H-transfer step from adsorbed RhH(PF3)2 to the Rh(111) surface, RhH(PF3)2* → Rh(PF3)2* + H* by rev-vdW-DF2 -> length of the breaking Rh-H bond in the transition state 2.36 Å, magnitude of the TS imaginary frequency with the slab atoms held fixed 322 cm^-1, net Bader charge on the adsorbate in the activated complex -0.15 e, E_ZPE(TS) − E_ZPE(IS) -0.04 eV
dissociation of adsorbed RhH(PF3)4 into adsorbed Rh(PF3)4 and H on the Al/Rh-terminated RhAl(110) surface by rev-vdW-DF2 (remark: further bonds break past the saddle) -> length of the breaking Rh-H bond in the transition state 2.16 Å, magnitude of the TS imaginary frequency with the slab atoms held fixed 502 cm^-1, net Bader charge on the adsorbate in the activated complex -0.44 e, E_ZPE(TS) − E_ZPE(IS) -0.10 eV